First-principles data

Experimentally, Ga (orthorhombic, Cmce) has a density of 5.907 g/cm³ (293 K) and a cohesive energy of 2.81 eV per atom. We ran r²SCAN+rVV10 on Ga in R-3m and found that its mass density is 6.38 g cm⁻³, its cohesive energy is 2.94 eV/atom and its density of states at the Fermi level is 0.311 per eV per atom.
We ran r2SCAN on LiCdSb in F-43m and found that its average volume per atom is 24.9 Å^3/atom.
When RbLi3Cl4 in Pmmm is calculated with r²SCAN+rVV10, the E_form is -2.12 eV/atom.
We ran r2SCAN on TaO(PO4) in Cc and found that its hydrostatic piezoelectric coefficient d_h is 15.4 pC/N, its highest piezoelectric charge constant in shear is 66.6 pC/N and its maximum thickness-shear electromechanical coupling coefficient k² is 31.1 %.
We ran a learned potential, quasi-harmonic to first order, on a structure that the potential relaxed and DFT didn't on Hf3Nb2Ga3H in P6_3/mcm and found that its mean linear thermal expansivity at room temperature calculated with a machine-learned force field (MLFF) is 10.2 10⁻⁶/K, its MLIP-predicted mean CLTE, 300 K to 1000 K is 11.2 10⁻⁶/K, its Grüneisen γ (300 K, ML potential) is 1.95, its constant-volume temperature derivative of pressure at room temperature from a machine-learned force field is 4.49 MPa/K, its a-axis CTE at room temperature (MLIP) is 9.7 10⁻⁶/K and its α_b (300 K, MLIP) is 9.7 10⁻⁶/K.
We ran HSE06 on BiGaO4 in Cmmm and found that its calculated minimum vertical gap between the valence and conduction bands is 0.84 eV.
We ran r2SCAN on RbAsTe2 in R-3m and found that its average volume per atom is 34.1 Å^3/atom.
We ran r2SCAN on Zr2Nb3Al in R-3m and found that its mass density is 6.88 g cm⁻³, its cohesive energy is 5.86 eV/atom and its density of states at the Fermi level is 1.166 per eV per atom.